Fe$_2$MoV$_5$ in I4/mmm, No. 139 by MACE-MPA-0 (machine-learned potential) → E$_f$ -0.10 eV/atom
AgCo in P-3m1, No. 164 by PET-OMat-S (machine-learned potential) → E$_f$ 0.35 eV/atom
ScLuO$_3$ in Pnma, No. 62 by HSE06 → E$_f$ -3.68 eV/atom
BiAu$_3$Ca$_4$ in R-3m, No. 166 by r²SCAN → E$_f$ -0.86 eV/atom
AlGaSSe2 in Cc by WC (remark: doubtful: it includes the strain energy of another functional's geometry) → E$_f$ -0.73 eV/atom
WNbTa$_2$C$_4$ in P4mm, No. 99 by r²SCAN+SOC (remark: doubtful: it includes the strain energy of another functional's geometry) → E$_f$ -0.47 eV/atom
Au8Sb in I4/mmm by r²SCAN+SOC (remark: doubtful: it includes the strain energy of another functional's geometry) → E$_f$ 0.07 eV/atom
Sn$_4$ZrS$_{10}$ in C2/m, No. 12 by PET-OMAD-S+D3(BJ) (machine-learned potential) → E$_f$ -0.79 eV/atom
Pd3InSn2 in Cmcm by r²SCAN+SOC (remark: doubtful: it includes the strain energy of another functional's geometry) → E$_f$ -0.49 eV/atom
SrBaPBr in R3m, No. 160 by PET-OMat-S+D3(BJ) (machine-learned potential) → E$_f$ -1.70 eV/atom
Rh3Zn2Sb in P-3m1 by r²SCAN+SOC (remark: doubtful: it includes the strain energy of another functional's geometry) → E$_f$ -0.47 eV/atom
Sn$_4$Cu$_2$Ni in R-3m, No. 166 by PET-OMat-S (machine-learned potential) → E$_f$ -0.05 eV/atom
Ni$_6$MnTiSc$_4$ in P-3m1, No. 164 by SCAN+rVV10 → E$_f$ -0.48 eV/atom
TiHf$_2$SiGe in Cm, No. 8 by GGA-PBEsol → E$_f$ -0.68 eV/atom
Fe$_2$TiZr$_3$As$_3$ in Amm2, No. 38 by r²SCAN → E$_f$ -0.86 eV/atom
InAu$_3$CuSb in R3m, No. 160 by LDA (remark: doubtful: it includes the strain energy of another functional's geometry) → E$_f$ 0.05 eV/atom